Calculated properties

crystal & symmetry & case & functional & remark & result \\
\hline
trigonal Mo1 S2 Se2 W1 & P3m1 & 2 + 2 superlattice & PET-OMat-S+D3(BJ) (machine-learned potential) & - & formation energy -0.79 eV per atom \\
trigonal Al1 In2 N3 & P3m1 & - & PBEsol & - & density 6.003 g/cm³; mean distance to the nearest neighbour 2.017 Å; lattice constant a 3.377 Å; lattice constant c 8.366 Å; mean distance from Al to its 4 nearest neighbours 1.982 Å \\
Hf2SiGeO8 & Cmmm & 1 + 1 superlattice & PBEsol & - & volume 10.5 Å³ per atom \\
hexagonal Mo1 N2 Ti1 & P$\bar{6}$m2 & - & PBEsol & - & lattice constant a 2.841 Å; lattice constant c 5.528 Å; density 7.386 g/cm³; mean distance to the nearest neighbour 2.137 Å; mean distance from Ti to its 6 nearest neighbours 2.161 Å \\
In1 Sb1 Te3 & - & free-standing 2D crystal & PBE+D3 & doubtful & ionization potential 4.60 eV \\
rhombohedral Mn1 O3 Ru1 & R3c & - & PBE & - & density of states within about 0.4 eV of the Fermi level 0.478 states/eV per atom; spin polarisation near the Fermi level 70.22 %; largest spin moment on one atom 3.005 μB \\
InGa2AlO6 & R3 & - & MACE-MPA-0 (machine-learned potential) & - & formation energy -2.19 eV per atom \\
tetragonal Ba2 O6 Ti1 Zr1 & P4/mmm & 2 + 2 superlattice & r2SCAN & - & density 6.112 g/cm³; mean distance to the nearest neighbour 2.191 Å; lattice constant a 4.118 Å; lattice constant c 16.34 Å; mean distance from Ti to its 6 nearest neighbours 2.022 Å; mean distance from Zr to its 6 nearest neighbours 2.084 Å \\
rhombohedral Al1 As3 Ga2 In1 Sb1 & R3m & 1 + 1 superlattice & PBE & - & formation energy -0.24 eV per atom \\
trigonal Cs1 K1 P2 Sn2 & P3m1 & 1 + 1 superlattice & PET-OMAD-S (machine-learned potential) & - & formation energy -0.36 eV per atom \\
Ga1 In1 S1 Se1 & - & free-standing 2D crystal & HSE06@PBE & - & electron affinity 4.25 eV \\
trigonal Bi1 Na6 P1 & P$\bar{3}$m1 & 2 + 2 superlattice & PBEsol & - & volume 26.8 Å³ per atom \\